Simulation summary

Q: What does r²SCAN give for a neutral cadmium monovacancy (next to 4 Se) in trigonal Cd2HgSeTe2 (P3m1) (36-atom simulation cell) (remark: doubtful: the moment doesn't fit the electron count, so bands are partly filled on this k-mesh)?
A: The total magnetic moment per cell is 0.939 Bohr magnetons and the largest atomic spin magnetic moment is 0.128 Bohr magnetons.

Q: What does GGA-PBEsol give for neutral copper on the aluminum site (next to 6 Al, 3 Co and 3 Cu) in trigonal CoCuAl4 (P3m1) (24-atom simulation cell) (remark: doubtful)?
A: The total magnetic moment per cell is 2.474 Bohr magnetons.

Q: What does DD-PBE0 give for a substitutional nitrogen impurity at the oxygen site (2-fold site) in trigonal SrAl2Ge2O8 (P-3) (1-in-24 replacement)?
A: The total magnetic moment per cell is 1 Bohr magnetons.

Q: What does r²SCAN give for Al substituting for Ta in KTaO3 (Pm-3m) (1 in 8)?
A: The total magnetic moment per cell is 2 Bohr magnetons and the largest atomic spin magnetic moment is 0.229 Bohr magnetons.

Task: estimate the r2SCAN+rVV10 result for a substitutional fluorine impurity at the oxygen site (4-fold site) in tetragonal Zr3SiO8 (I-42m) (1-in-32 replacement).
Answer: total magnetic moment per cell 0.991 Bohr magnetons and largest atomic spin magnetic moment 0.362 Bohr magnetons

Task: estimate the HSE result for a neutral interstitial nitrogen atom in rhombohedral ZrNb2Fe9 (R-3m) (36-atom simulation cell).
Answer: total magnetic moment per cell 59.39 Bohr magnetons and largest atomic spin magnetic moment 2.849 Bohr magnetons

Task: estimate the GGA-PBEsol result for a substitutional oxygen impurity at the fluorine site in cubic LaCrF6 (Fm-3m) (1-in-24 replacement).
Answer: total magnetic moment per cell 11 Bohr magnetons and largest atomic spin magnetic moment 2.483 Bohr magnetons

Q: What does GGA-PBEsol give for a substitutional hydrogen impurity at the oxygen site (5-fold site) in tetragonal Sr3SiO5 (tristrontium silicate) (P4/ncc) (1-in-20 replacement) (remark: doubtful: this method may have relaxed the cell to another structure than the given one)?
A: The total magnetic moment per cell is 0.333 Bohr magnetons and the largest atomic spin magnetic moment is 0.021 Bohr magnetons.

Task: estimate the GGA-PBEsol result for a substitutional vanadium impurity at the germanium site in tetragonal GeO2 (germanium oxide) (I4/m) (x_V = 8.33%).
Answer: total magnetic moment per cell 1 Bohr magnetons and largest atomic spin magnetic moment 0.791 Bohr magnetons

Q: What does r2SCAN+D4 give for Sr substituting for Cs (19-fold site) in Cs2NaGaF6 (R-3m) (1 in 8)?
A: The total magnetic moment per cell is 1 Bohr magnetons.

Q: What does r²SCAN give for a substitutional phosphorus impurity at the oxygen site in rhombohedral BaB2PbO6 (R-3) (1-in-24 replacement)?
A: The total magnetic moment per cell is 1 Bohr magnetons and the largest atomic spin magnetic moment is 0.333 Bohr magnetons.

Task: estimate the GAM result for a substitutional chlorine impurity at the oxygen site (4-fold site) in rhombohedral SrNi2As2O8 (R-3) (1-in-32 replacement).
Answer: total magnetic moment per cell 15 Bohr magnetons and largest atomic spin magnetic moment 1.551 Bohr magnetons

Q: What does GGA-PBEsol give for neutral sulfur on the bismuth site in monoclinic ScBi2S4Br (C2/m) (48-atom simulation cell) (remark: doubtful: it relaxed to a cell whose proportions differ from the given one's by over 8%)?
A: The total magnetic moment per cell is 1 Bohr magnetons and the largest atomic spin magnetic moment is 0.212 Bohr magnetons.

Q: What does GGA-PBEsol give for a neutral fluorine monovacancy (site 1 of 3) in orthorhombic CsSnF3 (cesium tin fluoride) (Pnma) (40-atom simulation cell) (remark: doubtful: the moment doesn't fit the electron count, so bands are partly filled on this k-mesh)?
A: The total magnetic moment per cell is 0.556 Bohr magnetons and the largest atomic spin magnetic moment is 0.026 Bohr magnetons.

Task: estimate the r²SCAN result for Na substituting for Pt in PtN2 (Pa-3) (1 in 8) (remark: doubtful: the moment doesn't fit the electron count, so bands are partly filled on this k-mesh).
Answer: total magnetic moment per cell 0.655 Bohr magnetons and largest atomic spin magnetic moment 0.048 Bohr magnetons

Q: What does HSE give for a substitutional calcium impurity at the titanium site in ramsdellite titania (x_Ca = 6.25%) (remark: doubtful)?
A: The total magnetic moment per cell is 1.999 Bohr magnetons.